RPBE predicts that Sn diffusion along the (10-11)[1-210] symmetric tilt grain boundary in hcp Ru (remark: the same calculation in r2SCAN missed its lab check) has an energy of substitutional Sn relative to the lowest-energy Sn configuration there of 0.00 eV and an energy of the Sn–vacancy complex on Ru sites above the most stable Sn configuration there of 1.18 eV.